Within r2SCAN+rVV10, Cu5Ge2Te7 in C2 is found to have a ρλ along the worst axis of 52.4 ×10⁻¹⁶ Ω m².
Within DFT-r2SCAN, ScNi in Pnma is found to have a ρλ along the worst axis of 20.4 ×10⁻¹⁶ Ω m².
Ti6Ga2N in P4/mmm was studied in DFT-r2SCAN, where its ρλ along the worst axis equals 25.1 ×10⁻¹⁶ Ω m².
Pd5AgGe in P4/mmm was studied in DFT-r2SCAN, where its ρλ along the worst axis equals 15.6 ×10⁻¹⁶ Ω m².
Within DFT-r2SCAN, Ti2NbNi in P4/mmm is found to have a ρλ along the worst axis of 14.3 ×10⁻¹⁶ Ω m².
Y6CO3N2 in C2/m was studied in DFT-r2SCAN, where its ρλ along the worst axis equals 18.6 ×10⁻¹⁶ Ω m².
Fe2Ni9Rh in P4/mmm was studied in DFT-r2SCAN, where its ρλ along the worst axis equals 10.1 ×10⁻¹⁶ Ω m² and its spin polarization of the current equals 65 %.
Ru4AuAl5 in P4/mmm was studied in DFT-r2SCAN, where its ρλ along the worst axis equals 21.0 ×10⁻¹⁶ Ω m².
Within DFT-r2SCAN, Zr2Ni2Zn in Immm is found to have a ρλ along the worst axis of 17.5 ×10⁻¹⁶ Ω m².
Within DFT-r2SCAN, W3Al4Ge2 in C2 is found to have a ρλ along the worst axis of 43.5 ×10⁻¹⁶ Ω m².
La2MgIr3Al4 in P-4m2 was studied in DFT-r2SCAN, where its ρλ along the worst axis equals 36.3 ×10⁻¹⁶ Ω m².
WRh5 in Cmmm was studied in DFT-r2SCAN, where its ρλ along the worst axis equals 12.1 ×10⁻¹⁶ Ω m².